First-principles data

lone Al adatom on an octahedrally coordinated (1T) PtS2 monolayer
functional: r²SCAN+rVV10
remark: may depend on the cell and k-mesh
distance to the closest S atom at the transition state for the easiest surface hop: 2.55 Å
elevation above the unadsorbed surface's outermost atom at the activated state of the easiest hop: 1.91 Å
QTAIM (Bader) charge at the saddle point of the lowest-barrier hop: 0.89 e
magnitude of the adatom's Hirshfeld magnetic moment (spin only) at the easiest hop's transition state: 0.10 Bohr magnetons

a single Ir adatom on monolayer 1T-SnS2
functional: r²SCAN+rVV10
distance to the closest S atom at the transition state for the easiest surface hop: 2.25 Å
elevation above the unadsorbed surface's outermost atom at the activated state of the easiest hop: 1.03 Å
QTAIM (Bader) charge at the saddle point of the lowest-barrier hop: 0.26 e
magnitude of the adatom's Hirshfeld magnetic moment (spin only) at the easiest hop's transition state: 0.84 Bohr magnetons

single Mo adatom on single-layer WS2 with its in-plane lattice constant expanded by 1.5% in both directions
functional: r²SCAN+rVV10
remark: functionals disagree on its spin
distance to the closest S atom at the transition state for the easiest surface hop: 2.68 Å
elevation above the unadsorbed surface's outermost atom at the activated state of the easiest hop: 2.15 Å
QTAIM (Bader) charge at the saddle point of the lowest-barrier hop: 0.41 e
magnitude of the adatom's Hirshfeld magnetic moment (spin only) at the easiest hop's transition state: 5.07 Bohr magnetons